DFT results

1. Y2MgRu3 (P63/mmc): DFT (r2SCAN) Fermi-level density of states 0.79 per eV per atom
2. Ta2CoRh5 (Pbam): DFT (r2SCAN) size of the Co NMR quadrupolar coupling C_Q 36.2 MHz, maximum cobalt nuclear quadrupole resonance (NQR) frequency 7.35 MHz
3. Sn2SbAs (R3m): r2SCAN+rVV10 V/N 26.1 Å³/atom
4. Cs3SbCl7 (P4/mbm): r2SCAN+rVV10 average Bader volume of Cs 39.4 Å³, average Bader volume of Sb 14.9 Å³, average Bader volume of Cl 34.0 Å³
5. neptunium pentoxide (Np2O5) (C2/c): DFT (r2SCAN) net spin moment 0.00 μB/atom
6. Sr3Ga2Si3 (Cmcm): DFT (r2SCAN) L* (CIELAB colour) 71, CIELAB a* -1, b* 0.00, C*_ab 1
7. CuNi2Fe (P4/mmm): DFT (r2SCAN) first-neighbor distance r(Fe–Ni) 2.48 angstrom, first-neighbor distance r(Ni–Cu) 2.50 angstrom
8. Gd2O2BrCl (P4mm): hybrid DFT (HSE06) calculated smallest direct gap 5.96 eV
9. ScRh4Ga3 (R-3m): DFT (r2SCAN) first-neighbor distance r(Rh–Ga) 2.52 angstrom, first-neighbor distance r(Sc–Rh) 2.68 angstrom
10. HgNa4P2 (R-3m): r2SCAN+rVV10 density of states effective mass for electrons 2.1 m_e, N_c at 300 K 7.4e+19 cm⁻³, ΔE to next CB 1.43 eV, hole effective mass m_p* 1.4 m_e, density of states effective mass of holes 3.4 m_e, N_v at 300 K 1.6e+20 cm⁻³
11. BeAg2Cl4 (I-42m): r2SCAN+rVV10 shifted to the HSE06 gap n_o(589 nm) 1.95, index of refraction for c-polarized light (589 nm) 1.89
12. Mn2ZnN (R3m): DFT (r2SCAN) average Bader charge of Mn 0.91 e, average Bader charge of Zn -0.25 e, average Bader charge of N -1.58 e